DFT results

Cu in Fm-3m, W-B pair (W on Cu's site and interstitial B), 108-site supercell, 2.28 Å apart, sharing 3 host neighbours, B beside 6 Cu; RPBE on rescaled r²SCAN geometries (remark: not checked against measurements; the lone B has another site of nearly the same energy); E_bind (> 0 attractive, < 0 repulsive) 0.469 eV